Calculated properties

At the G0W0@r2SCAN, before the exciton level, monoclinic Si3O6Se in #8 shows a calculated G0W0 band gap without excitonic effects of 4.18 eV.
At the DFT (r2SCAN) level, hexagonal LaAl3C3 in #194 shows a formation energy from the elements of -0.3 eV atom⁻¹.